formula  system  theory  remark  O 1s XPS binding energy shift (initial-state approximation) referenced to the mean of all O sites in the defect-free film [eV]  initial-state chemical shift of the O 1s XPS binding energy from the same atom's defect-free value [eV]
a-In–Ga–Zn–O with cation ratio In:Ga:Zn = 3:1:2  O atom (bonded to 2 In and 2 Zn; 2.93 Å from the defect) at an O vacancy (charge 0; the missing O was bonded to 4 In; nearest metals In at 1.7 Å, In at 2.1 Å, In at 2.2 Å, In at 2.4 Å and Ga at 3.4 Å)  r²SCAN  not checked against measurements; a learned potential made the glass; includes a lasting rearrangement of the glass; with the core hole its sign may differ  0.02  -0.31